With PET-MAD-S 1.6+D3(BJ) (machine-learned potential), we obtain for InGa3TeSe2S in Pm, monoclinic a volume of 26.3 Å³ per atom.
Calculations on the (10-10) surface of LaAg3In2 in P63/mmc (8.3 Å film) with GGA-PBEsol yield a work function of 4.16 eV.
With PET-OMat-S (machine-learned potential), we obtain for Bi substituting for Ca in Ca2SnO4 in Pbam (1 in 8) a substitution energy of 5.42 eV.
With r²SCAN, we obtain for MgAl2B6 in P6/mmm, hexagonal a formation energy of -0.14 eV per atom.
With GGA-PBEsol, we obtain for the (100) facet of Na3GaI4 in I4/mmm, tetragonal (thickness t = 16.0 Å) a surface energy of 0.12 J/m².
With GGA-PBEsol, we obtain for a (001) film of Ca4PtAu (about 11 Å thick (on the ordered crystal's own axes), with Cd for the outermost Ca) a mean distance to the nearest neighbour of 2.847 Å, a height between the outermost atoms of 8.640 Å and a distance from a replaced site to the nearest atom of the rest of the film of 2.946 Å.
Calculations on a neutral Ge monovacancy (site 3 of 3) in Sn2Ge3Si7 in Pm, monoclinic (24-atom cell, μ_i = μ_i(pure element)) with HSE06 (remark: doubtful: it includes the strain energy of another functional's geometry) yield a formation energy of 2.93 eV.
With HSE06, we obtain for the (001) facet of Au5Sn4 in I4/m, tetragonal (thickness t = 8.1 Å) (remark: doubtful) a density of states within about 0.2 eV of the Fermi level of 0.353 states/eV per atom.
Calculations on HfZrVS6 in P312, trigonal with rVV10 yield a formation energy of -1.40 eV per atom.
With GGA-PBEsol, we obtain for the (010) surface of MgCd4Se2Te3 in Cm (8.9 Å film) a surface energy of 0.29 J/m².
With r²SCAN, we obtain for a Zr dopant on a Ti site in TiRhPdCu in Pmmm, orthorhombic (1/8 substitution) a density of states within about 0.4 eV of the Fermi level of 0.372 states/eV per atom.
Calculations on the (010) facet of La6NSe3S2 in C2/m, monoclinic (thickness t = 12.3 Å) with BEEF-vdW yield a work function of 3.04 eV.
With BEEF-vdW, we obtain for SrMgAgZn in R3m, rhombohedral (remark: doubtful: it includes the strain energy of another functional's geometry) a formation energy of -0.20 eV per atom.
Calculations on the (010) facet of ScTiN in Pnma, orthorhombic (thickness t = 9.4 Å) with GGA-PBEsol yield a surface energy of 2.16 J/m².
With r²SCAN+SOC, we obtain for a Ta dopant on a Ti site in TiNb2Mo5 in I4/mmm, tetragonal (1/4 substitution) a density of states within about 0.4 eV of the Fermi level of 0.704 states/eV per atom.
With r²SCAN, we obtain for a neutral As monovacancy in BaCuAs in P63/mmc, hexagonal (24-atom simulation cell) a mean outward shift of the defect site's first shell of neighbours of 0.335 Å and a largest shift of a host atom of 0.335 Å.
Calculations on a neutral O interstitial defect in W2Ru5Co in Amm2, orthorhombic (32-atom simulation cell) with HSEsol yield a density of states within about 0.4 eV of the Fermi level of 0.568 states/eV per atom.
Calculations on the (10-10) facet of Pb5CdS6 in P-3m1, trigonal (thickness t = 7.1 Å) with HSE06 yield a mean distance to the nearest neighbour of 2.672 Å, a distance between the film's outermost nuclei of 6.458 Å and a shortest distance between two atoms of 2.501 Å.
Calculations on V5Cu in C2/m, monoclinic with r²SCAN+SOC yield a density of states within about 0.4 eV of the Fermi level of 1.119 states/eV per atom.
Calculations on HfTiMoPd in P4mm, tetragonal with GGA-PBEsol yield a formation energy of -0.44 eV per atom.
With r²SCAN, we obtain for Ba4SrSn3O12 in Im-3m, cubic a density of states within about 0.4 eV of the Fermi level of 0.775 states/eV per atom.
With SCAN, we obtain for the (010) facet of baddeleyite titanium dioxide (thickness t = 4.9 Å) an ionization potential of 7.00 eV. In the lab, TiO2 (phase not stated) shows an ionisation energy of 7.3 eV.
Calculations on the (101) facet of Ba2Cu3BiO6 in P4/mmm, tetragonal (thickness t = 3.7 Å) with GGA-PBEsol yield a work function of 3.98 eV.
With r²SCAN, we obtain for Pt2SnGeSe2 in P21, monoclinic a hole mass (harmonic mean over directions) of 0.305 m_e and an energy of mixing from PtSnSe and PtGeSe in the Pca21 structure of 21.46 meV/atom.
With MS0, we obtain for Ba2SrInGaSn2 in P1, triclinic (remark: doubtful: it includes the strain energy of another functional's geometry) an energy of mixing from Ba3InGaSn2 and Sr3InGaSn2 in the Imm2 structure of 6.874 meV/atom.
With r²SCAN, we obtain for a neutral Li interstitial defect in Ba2ZnN2 in I4/mmm, tetragonal (25-atom simulation cell) a computed widest gap near the Fermi level of 0.763 eV and a computed gap between filled and empty levels of 0.000 eV.
Calculations on Cu2Ag2TiTe4 in C2 with GGA-PBEsol yield a median energy of the optical transitions of 2.559 eV, an energy of mixing from Cu4TiTe4 and Ag4TiTe4 in the I-42m structure of 0.776 meV/atom and a hole mass (harmonic mean over directions) of 0.601 m_e.
Calculations on Ag2ZnSiO4 in Pc, monoclinic with HSE06 yield a computed band gap of 2.24 eV.
With PET-OMat-S (machine-learned potential), we obtain for Zr2CoNiPd2Ge3 in Amm2, orthorhombic a shear modulus (Hill average) of 41.26 GPa, a Young's modulus (Hill average) of 113.2 GPa, a highest zone-centre vibration of the computed cell of 263.4 cm⁻¹, a Poisson's ratio (Hill average) of 0.371, a longitudinal speed of sound in a polycrystal of 4.870 km/s and a transverse speed of sound in a polycrystal of 2.202 km/s.
With MACE-MPA-0 (machine-learned potential), we obtain for PdIn2 in Fm-3m a longitudinal speed of sound in a polycrystal of 3.439 km/s, a transverse speed of sound in a polycrystal of 1.661 km/s and an elastic Debye temperature of 196.4 K.
Calculations on a neutral Ba monovacancy in Ba2Ga7Sn in P-4m2, tetragonal (30-atom simulation cell) with r²SCAN (remark: doubtful) yield a density of states within about 0.4 eV of the Fermi level of 0.307 states/eV per atom.
With r²SCAN+rVV10, we obtain for a neutral C monovacancy (next to 3 Si and 1 Ti) in TiSi2NbC4 in P3m1, trigonal (32-atom simulation cell) a density of states within about 0.4 eV of the Fermi level of 0.318 states/eV per atom.